Simulation summary

Ta-Pd-Cu compound TaPd6Cu (No. 123) | r²SCAN | n(Ta 5d) per atom summed over filled states 3.6 | E_F-referenced center of mass of the occupied Ta 5d partial DOS -3.35 eV | n(Pd 4d) per atom summed over filled states 9.3 | E_F-referenced center of mass of the occupied Pd 4d partial DOS -2.95 eV | n(Cu 3d) per atom summed over filled states 9.8 | E_F-referenced center of mass of the occupied Cu 3d partial DOS -1.94 eV
Rb2Na2HgAs2 (rubidium sodium mercury arsenide) (No. 166) | r2SCAN+rVV10 | n(As 4p) per atom summed over filled states 4.6 | DOS-weighted average of E − E_VBM over occupied As 4p states -1.01 eV